We ran rev-vdW-DF2 on BH3 on Me-amd-precovered Rh(111) (2.5 Me-amd/nm²) (1.57 nm² cell, Me-amd: N,N'-dimethylacetamidinate) (remark: this method missed its lab check on clean surfaces) and found that its E_ads (negative if bound) is -2.67 eV.
We ran r2SCAN on an O atom (bonded to 2 Ga and 1 Zn; 2.98 Å from the defect) at an O vacancy holding one H (charge +1; as H on metal; the missing O was bonded to 3 Ga; nearest metals Ga at 1.6 Å, Ga at 2.2 Å, Ga at 2.7 Å, Zn at 3.2 Å and Ga at 3.5 Å) in amorphous Ga-Zn oxide (Ga:Zn = 2:1) (remark: such values missed their lab check; a learned potential made the glass) and found that its C_Q(¹⁷O) is 5.16 MHz and its η_Q is 0.60.
We ran r2SCAN+rVV10 on the etch step *GaCl2 + Cl2(g) → *GaCl2-Cl + Cl (on 1 As), where Cl is shared with Ga (Cl2 splitting its Cl-Cl bond; once the site has reacted with 2 Cl2) on clean GaAs(110) surface (simulation cell of 1.35 nm²) (remark: the molecule first splits at other atoms; the saddle covers only a later part of the step; so low a frequency is only rough) and found that its transition-state imaginary frequency ν‡ (lower limit) is 70 cm^-1.
We ran PBE0-D3(BJ)/SMD//B3LYP-D4 on the wet-etch step in which aqueous OH⁻ breaks the Si-N bond of the SiCN cluster model SiF3-N(CH3)SiH3 (associative pathway, 3 additional explicit waters, etchant concentration 1 mol/L) (remark: this method missed its lab check) and found that its ΔG_PC relative to isolated reactants (T = 25 °C) is -91.2 kJ mol⁻¹.